DFT results

Task: estimate the r2SCAN meta-GGA result for wurtzite-type GaN with lutetium substituted on 8.33% of the cation sites ((0001) film, +1% biaxial strain, Ga44Lu4N48 SQS cell, homogeneous polarization switching via the h-BN-like structure) (remark: not checked against measurements).
Answer: barrier height for polarization switching 462.6 meV per formula unit, energy difference between the reversed and initial states at fixed dopant positions 0.1 meV per formula unit and spontaneous polarisation along c, taken as half the switched charge 124.2 μC/cm2